* the reaction CH3CH2CH2C* → CH3CH2CHC* + H* on Ru(10-15): harmonic transition-state theory on RPBE//rev-vdW-DF2 lg(k<sub>fwd</sub>/s⁻¹) at 200 °C 8.9, lg(k<sub>fwd</sub>/s⁻¹) at 300 °C 9.6, lg(k<sub>fwd</sub>/s⁻¹) at 400 °C 10.1, log₁₀(k_−1/s⁻¹), reverse step, per site with θ = 1 for each reacting adsorbate, T = 300 °C 5.2
* the reaction CH3C(CH3)N* + O* → CH3C(CH2)N* + OH* on Mo(111): harmonic transition-state theory on RPBE//rev-vdW-DF2 log10 of the forward rate constant in s⁻¹ at 200 °C, per site at unit coverages 8.3, log10 of the forward rate constant in s⁻¹ at 300 °C, per site at unit coverages 9.1, log10 of the forward rate constant in s⁻¹ at 400 °C, per site at unit coverages 9.7, log₁₀(k_−1/s⁻¹), reverse step, per site with θ = 1 for each reacting adsorbate, T = 300 °C 9.0